Calculations on Cd-doped GaAs (F-43m, 6.25% of Ga sites substituted, 1.4×10²¹ cm⁻³) (periodic neutral impurities, r2SCAN lattice of the undoped host, spin-orbit coupling neglected) with LAK on r²SCAN geometries (remark: the same calculation in HSE06 missed its lab check) yield an optical band gap widening of 0.514 eV, a hole optical effective mass of 0.474 m_e and an unscreened plasma frequency of 2.00 eV.

With HSE06-D3(BJ)//r²SCAN+rVV10, we obtain for the reaction CH3* + H* → CH4(g) (recombinative desorption) at two top atoms that surface each other across a trough (Ge-CH3 and Ge-H) on otherwise H-passivated Si(110) surface (1.25 nm² supercell) (remark: not checked against measurements; a state with two lone dangling bonds may have a lower, spin-polarized form) a net reaction energy to the desorbed, separated products of 1.37 eV, an energy of reaction to the adsorbed products (desorption not included) of 1.24 eV and a desorption energy of the gaseous product of 0.13 eV.

Calculations on polar orthorhombic (space group No. 29) Hf0.5Zr0.5O2 co-substituted with Al (6.25% of cation sites) and Ce (3.12% of cation sites) plus compensating O-site vacancies (1.56% of O sites) (fully relaxed Zr15Hf14Al2CeO63 supercell, one special quasi-random structure) with PBEsol (remark: not checked against measurements) yield a mean optical dielectric constant of 5.34.

Calculations on a Zn atom (bonded to 4 O at 1.89 to 2.11 Å) (the 2nd highest in coupling of 3 such) in a-InGaZnO4 (cooling rate 270 K/ps) (melt-quench model no. 8, without defects) with LAK on r²SCAN geometries (remark: such values missed their lab check; a learned potential made the glass) yield a ⁶⁷Zn quadrupole coupling C_Q (eQV_zz/h) of 27.7 MHz.

Calculations on the lithium interstitial in beta-gallia with HSE06 (remark: a lower state may be missing; this method missed its lab check) yield a maximum stable charge state of 1 e and a lowest thermodynamically stable charge state of 0.00 e.

With r²SCAN with HSE06 band edges, we obtain for tantalum incorporated on the aluminum sublattice in ordered Ga0.125Al0.875N (Cm) (ordered alloy, Wyckoff position 4b coordinated by 4 N atoms at 1.89 Å on average, in the growth limit that minimizes the defect formation energy, with Ta and Al chemical potentials of -1.4 and -1.96 eV referenced to the pure elements) (remark: the defect may not keep this charge in a larger cell; an unsure finite-size correction; not checked against measurements) a formation energy at the VBM for charge state -3 of 20.46 eV.

With DLPNO-CCSD(T)/CBS//B3LYP-D4 plus ωB97M-V/SMD solvation, we obtain for Si-F bond breaking in Si(OH)F2-F (etch species: OH⁻, solvent: water) (explicit solvation by 3 further H2O, 1 mol dm⁻³ etchant, by an associative mechanism) (remark: this method missed its lab check; the change with temperature is unreliable) a log10 of the reaction rate per bond in 1/s from the Eyring equation at 80 °C with 1 M etchant of 3.8.

Calculations on MoBr3 adsorbed on the Si-terminated Mo3Si(110) surface with detailed balance with unit sticking on optB88-vdW//rev-vdW-DF2 (remark: the same calculation in rev-vdW-DF2 missed its lab check on binding energies) yield a log10 of the rate constant for desorption in s⁻¹ at 200 °C of -28.4, a log10 of the rate constant for desorption in s⁻¹ at 300 °C of -20.3 and a log10 of the rate constant for desorption in s⁻¹ at 400 °C of -14.6.

Calculations on the zinc interstitial in cubic yttrium(III) oxide (Ia-3) with r²SCAN (remark: the spin is unsure; a lower state may be missing) yield a N_unpaired (q = +2) of 0.0, a N_unpaired (q = 0) of 0.0, a N_unpaired (q = -1) of 1 and a Zn local moment for q = -1 (PAW sphere) of 0.12 Bohr magnetons.

Calculations on an O atom (bonded to 4 In; 3.65 Å from the defect) at an O vacancy (charge +2; the missing O was bonded to 2 In and 2 Zn; nearest metals Zn at 2.3 Å, In at 2.6 Å, Zn at 2.8 Å, In at 2.8 Å and Ga at 3.1 Å) in non-crystalline In–Ga–Zn oxide with [In]:[Ga]:[Zn] = 5:1:3 with r²SCAN (remark: not checked against measurements; a learned potential made the glass; includes a lasting rearrangement of the glass; without the cell's charged background, about 0.2 eV higher per unit of positive charge; with the core hole its sign may differ) yield an initial-state O 1s binding energy relative to the average for oxygen in the defect-free film of 0.33 eV and an initial-state oxygen 1s core-electron binding energy minus that of the same atom without the defect of 0.36 eV.

With PBE0-D3(BJ)//ωB97X-D3(BJ), we obtain for the gas-phase DEA pathway of SnCl(NH2) with SnCl⁻ as the ionic fragment and NH2 as the neutral fragment (remark: not checked against measurements) a thermochemical threshold Eth(0 K) of 1.79 eV.

Calculations on Al(Me-amd)(C2H5)2(a) → Al(C2H5)2(a) + Me-amd(a) over RhAl(110) with Al/Rh termination (Me-amd: N,N'-dimethylacetamidinate) with harmonic transition-state theory on RPBE//rev-vdW-DF2 (remark: only an estimate, as no saddle converged) yield a lg(k_rev/s⁻¹) at 300 °C, site-normalised, unit coverages of 8.9 and a log10 of the reactive sticking probability at 300 °C of -13.3.

Calculations on an isolated neutral S–Mn atom pair (most stable electronic state found, plus sign indicates excess positive charge on the Mn side) with scalar-relativistic r²SCAN yield a permanent dipole moment (PDM) at R = 0.5 Å of 4.04 D, a permanent dipole moment (PDM) at R = 0.6 Å of 3.25 D, a permanent dipole moment (PDM) at R = 0.7 Å of 2.17 D, a permanent dipole moment (PDM) at R = 0.8 Å of 2.50 D, a permanent dipole moment (PDM) at R = 0.9 Å of 2.20 D and a permanent dipole moment (PDM) at R = 1 Å of 2.13 D.

Calculations on the reaction Pd(OAc)(g) → Pd(g) + OAc(g) with r²SCAN-D4//ωB97X-D3(BJ) (remark: not checked against measurements) yield a ΔE_diss(0 K) of 3.01 eV.

Calculations on the gas-phase reaction ZnMe(dmae) → ZnMe + dmae (dmae: 2-dimethylaminoethoxo) with PBE0-D3(BJ) (remark: not checked against measurements) yield a BDE_298 of 379.1 kJ/mol and a reaction entropy at a temperature of 298 K and a pressure of 1 bar of 176 J/(mol K).

Calculations on layered hexagonal (held flat) GaN with Zn on 33.3% of the cation sites and Ta on 16.7% of the cation sites (stress-free, one quasi-random Ga24Zn16Ta8N48 cell) with r²SCAN+rVV10 (remark: not checked against measurements) yield a lattice constant a of 3.381 angstrom and a c of 4.674 angstrom.

With r²SCAN ΔSCF on r²SCAN+rVV10 geometries, we obtain for a surface Ru atom (bonded to 4 H and 9 Ru; 0.1 Å above the adsorbate-free surface's top heavy atom) beside intact adsorbed NH on ruthenium (0001) bearing a complete H adlayer in the fcc positions (areal coverage of 0.99 per square nanometer) (remark: at best metastable, as a reacted form is lower; a bond of the surface opens) a Ru 3d5/2 core-electron binding energy (CEBE) from EF on a scale anchored to one measured line of 279.93 eV, a binding energy offset of the ruthenium 3d5/2 photoemission peak from the substrate's own peak of -0.07 eV, a ΔBE_initial(Ru 3d5/2) vs. substrate peak of -0.18 eV and a core-hole screening contribution to the Ru 3d5/2 BE shift relative to the substrate signal of 0.11 eV.

With r²SCAN+rVV10 with HSE06 band edges, we obtain for manganese incorporated on the boron sublattice in hexagonal boron nitride (remark: a further charge may be stable; a charge may not be stable; this method missed its lab check) a lowest thermodynamically stable charge state of -2 e.

Calculations on the reactant-complex minimum on the gas-phase potential energy surface for the oxidative addition PtCl2(CO) + N2H4 → Pt(NH2)2Cl2(CO) (S = 0) with ωB97M-V//ωB97X-D3(BJ) (remark: not checked against measurements) yield an enthalpy change from the free reactants at 298 K of -216.2 kJ/mol.

With LAK on r²SCAN geometries, we obtain for an O atom (bonded to 4 In at 2.12 to 2.43 Å) in non-crystalline In–Ga–Zn oxide with [In]:[Ga]:[Zn] = 10:1:1 (melt-quench model no. 1, without defects) (remark: such values missed their lab check; a learned potential made the glass) a ¹⁷O quadrupolar coupling constant C_Q of 1.93 MHz.

With HISS, we obtain for interstitial N2 in amorphous Ga-Zn-O (Ga:Zn = 1:5) (for EF at the CB minimum and a reservoir of N2 gas, at the edge of a void where it settles at charge 0 as undissociated N2, one N having zero metal coordination and its partner attached to Zn at 2.39 Å) (remark: a learned potential made the glass; not checked against measurements; without dispersion; one site in one model) an E_f (q = 0) of 0.59 eV.

Calculations on the etch step (*Ge)(*GeH)2GeF + HF(g) + H2O(g) → (*Ge)(*GeH)GeF2 + *GeH2 + H2O(g) (HF breaking the Ge-Ge chain bond, with H2O as the proton's relay) on H-terminated Ge(110) (one H per surface Ge atom) (cell area 1.36 nm²) with HSE06-D3(BJ)//r²SCAN+rVV10 (remark: its k-points omit Γ, so the gap may be too wide) yield a theoretical thin-slab bandgap (before the etch step, surface states included) of 2.48 eV, a highest occupied level of the slab relative to the vacuum level before reaction of -5.36 eV, a lowest unoccupied level of the slab relative to the vacuum level before reaction of -2.88 eV, a theoretical electronic gap of the thin slab model at the TS geometry, counting surface states of 2.17 eV, a theoretical thin-slab E_gap incl. surface states after reaction and desorption of any volatile product of 2.41 eV and an E_HOMO − E_vac of the slab (after the step, any gaseous product desorbed) of -5.45 eV.

Calculations on CH3CH2CH* -> CH3CH2C* + H* on δ-Ni2Si(100) with Ni termination, in the b < a < c setting with harmonic transition-state theory on RPBE//rev-vdW-DF2 yield a log₁₀ of the forward rate constant kf (s⁻¹) at 200 °C of 5.5, a log₁₀ of the forward rate constant kf (s⁻¹) at 300 °C of 6.8, a log₁₀ of the forward rate constant kf (s⁻¹) at 400 °C of 7.7 and a lg(k_rev/s⁻¹) at 300 °C, site-normalised, unit coverages of 9.6.

With scalar-relativistic r²SCAN, we obtain for an isolated neutral V–W atom pair (lowest state found, referenced to the free atoms) (remark: not checked against measurements; r2SCAN's free V atom has a configuration that isn't the lowest in CCSD(T); lacks spin-orbit coupling, which matters here) an E_int at R = 1 Å of 121.2 eV, an E_int at R = 1.1 Å of 70.00 eV, an E_int at R = 1.2 Å of 39.24 eV, an E_int at R = 1.3 Å of 20.66 eV, an E_int at R = 1.4 Å of 9.708 eV and an E_int at R = 1.5 Å of 3.575 eV.

With RPBE, we obtain for the W/O/W sandwich with bcc (110) leads and an O coverage of 45.8 atoms/nm² (bottom-to-top order, close-packed directions parallel) (remark: the same calculation in r2SCAN missed its lab check; an idealized interface; the parted faces rebuild; a small or negative work is unsure; a lower structure may exist) a separation energy per unit area at the weakest plane of -0.01 J/m^2.

With TASK, we obtain for interstitial-type H defect near the boundary of non-crystalline Al2O3 on non-crystalline InGaZn4O7 (d = 1.5 Å from interface 2 into a-Al2O3, bonding: 1 O (q = +1), 2 In (q = -1)) (remark: one site in one model; one charge is only metastable; its depth differs with its charge; the same calculation in HSE06 missed its lab check) an Et − Ev (+1/-1), a-InGaZn4O7 of 2.54 eV.

Calculations on tungsten incorporated on the aluminum sublattice in niobium trialuminide (Al3Nb) (I4/mmm) (D0_22-ordered, aluminum site at Wyckoff 2b) with RPBE (remark: it's magnetic in only some functionals) yield a local magnetic moment of the W defect atom, positive when parallel to the cell's total moment of 0.00 Bohr magnetons.

Calculations on the gas-phase dissociative ionization e⁻ + GaMe3(NHMe2) → GaMe2(NHMe2)⁺ + CH3 + 2 e⁻ with r²SCAN-D4//ωB97X-D3(BJ) (remark: not checked against measurements) yield a thermochemical threshold Eth(0 K) of 7.91 eV.

With HSE06 ΔSCF on r²SCAN geometries, we obtain for bromine incorporated on the oxygen sublattice in sapphire (aluminium oxide) (charge +1, atom: O with 4 Al at 1.75 to 2.07 Å, 3.9 Å from the defect) (remark: such values missed their lab check) an O 1s XPS chemical shift relative to the defect-free host of 0.78 eV.

Calculations on a Br atom (in Br3Hf; bonded to Hf; one of 3 alike) of reacted HfBr4 (split into Br3ClHf (with Cl from the slab, with no bond to the surface) and Br (on Si)) on Si(100)-(2×1), with one Cl on each dimer atom (coverage 0.85 per nm²) with r²SCAN ΔSCF on r²SCAN+rVV10 geometries (remark: not checked against measurements; other products may be lower) yield a Br 3d5/2 core-level shift with respect to Hf-bound Br in gaseous HfBr4 of -0.89 eV, an initial-state contribution to the Br 3d5/2 core-level shift relative to Br bonded to Hf in gas-phase HfBr4 of -0.05 eV and a screening contribution to the Br 3d5/2 binding energy shift with respect to Br bound to Hf in gaseous HfBr4 of -0.84 eV.

Calculations on tetragonal Hf0.5Zr0.5O2 (P42/nmc) with cation sites 6.25% occupied by Al and O sites 1.56% vacant for compensation and 1.56% vacant uncompensated (fully relaxed Hf15Zr15Al2O62 supercell, one special quasi-random structure) with r²SCAN (remark: not checked against measurements; the tetragonal cell is distorted, and is tetragonal only on average; the cell is held, and may deform if free) yield a mean optical dielectric constant of 4.95.

With r²SCAN+rVV10, we obtain for one Ar atom on freestanding O-doped porous graphene (one C₆ ring removed, O substituting for the 6 rim atoms) (remark: r2SCAN+rVV10 missed its lab check on the few such cases measured) an energy at the top of the permeation barrier, measured from the gas-phase level of 0.33 eV, an E(physisorbed system) − E(clean surface) − E(free adsorbate) of -0.124 eV and a through-plane migration barrier (physisorbed state → TS) of 0.45 eV.